First-principles data

At the r²SCAN level, Nb$_{2}$Co$_{2}$Pt [#127] shows an imaginary part of the interband dielectric function at 0.5 eV of 53, an imaginary part of the interband dielectric function at 0.75 eV of 50, an imaginary part of the interband dielectric function at 1 eV of 40, an imaginary part of the interband dielectric function at 1.25 eV of 35, an imaginary part of the interband dielectric function at 1.5 eV of 28 and an imaginary part of the interband dielectric function at 2 eV of 28.

At the r²SCAN level, NbNi$_{4}$Ru [#216] shows an imaginary part of the interband dielectric function at 0.5 eV of 133, an imaginary part of the interband dielectric function at 0.75 eV of 94, an imaginary part of the interband dielectric function at 1 eV of 53, an imaginary part of the interband dielectric function at 1.25 eV of 43, an imaginary part of the interband dielectric function at 1.5 eV of 38 and an imaginary part of the interband dielectric function at 2 eV of 33.

According to r²SCAN, TiMoCrMn [#216] has an imaginary part of the interband dielectric function at 0.5 eV of 82, an imaginary part of the interband dielectric function at 0.75 eV of 32, an imaginary part of the interband dielectric function at 1 eV of 28, an imaginary part of the interband dielectric function at 1.25 eV of 27, an imaginary part of the interband dielectric function at 1.5 eV of 28 and an imaginary part of the interband dielectric function at 2 eV of 37.

At the r²SCAN+rVV10 level, La$_{4}$GaBiN [#63] shows an imaginary part of the interband dielectric function at 3 eV of 10 and an imaginary part of the interband dielectric function at 5 eV of 8.3.

At the r²SCAN level, LaPd2Si [Cmcm] shows an imaginary part of the interband dielectric function at 3 eV of 9.5 and an imaginary part of the interband dielectric function at 5 eV of 7.4.

At the r²SCAN level, SrAu9In2 [R-3m] shows an imaginary part of the interband dielectric function at 3 eV of 9.0 and an imaginary part of the interband dielectric function at 5 eV of 4.5.

At the r²SCAN level, Pt$_{6}$In$_{2}$B [#225] shows an imaginary part of the interband dielectric function at 0.5 eV of 13, an imaginary part of the interband dielectric function at 0.75 eV of 6.1, an imaginary part of the interband dielectric function at 1 eV of 17, an imaginary part of the interband dielectric function at 1.25 eV of 44, an imaginary part of the interband dielectric function at 1.5 eV of 43 and an imaginary part of the interband dielectric function at 2 eV of 27.

At the r²SCAN level, LaPd$_{2}$InGa$_{2}$ [#164] shows an imaginary part of the interband dielectric function at 3 eV of 9.5 and an imaginary part of the interband dielectric function at 5 eV of 7.7.

According to r²SCAN, La$_{2}$Pd$_{6}$AsP [#59] has an imaginary part of the interband dielectric function at 3 eV of 10 and an imaginary part of the interband dielectric function at 5 eV of 7.1.

According to r²SCAN, LaRhGe3 [I4mm] has an imaginary part of the interband dielectric function at 0.5 eV of 33, an imaginary part of the interband dielectric function at 0.75 eV of 32, an imaginary part of the interband dielectric function at 1 eV of 28, an imaginary part of the interband dielectric function at 1.25 eV of 26, an imaginary part of the interband dielectric function at 1.5 eV of 36 and an imaginary part of the interband dielectric function at 2 eV of 22.

At the r²SCAN+rVV10 level, Ca$_{2}$In$_{2}$Bi$_{3}$ [#12] shows an imaginary part of the interband dielectric function at 0.5 eV of 5.2, an imaginary part of the interband dielectric function at 0.75 eV of 6.4, an imaginary part of the interband dielectric function at 1 eV of 8.3, an imaginary part of the interband dielectric function at 1.25 eV of 10, an imaginary part of the interband dielectric function at 1.5 eV of 13 and an imaginary part of the interband dielectric function at 2 eV of 22.

At the r²SCAN+rVV10 level, Ca3InBi2N [Immm] shows an imaginary part of the interband dielectric function at 0.5 eV of 7.2, an imaginary part of the interband dielectric function at 0.75 eV of 8.0, an imaginary part of the interband dielectric function at 1 eV of 8.0, an imaginary part of the interband dielectric function at 1.25 eV of 9.7, an imaginary part of the interband dielectric function at 1.5 eV of 6.8 and an imaginary part of the interband dielectric function at 2 eV of 6.5.